Calculated properties

Ti$_3$Pb [Cmcm, no. 63]
functional: LDA
density of states N(E) averaged over approximately E$_F$ ± 0.2 eV: 1.024 states/eV per atom

Al$_8$As$_7$Sb [R3, no. 146]
functional: PBEsol
remark: without LO-TO splitting
highest Γ-point phonon frequency: 342 cm-1

Ta$_3$W$_3$Mo$_2$ [Cmm2, no. 35]
functional: r²SCAN
volume: 17 Å3/atom

Ir8Ge [I4/mmm], +2% biaxial strain in the (110) plane
functional: r²SCAN
volume: 15 Å3/atom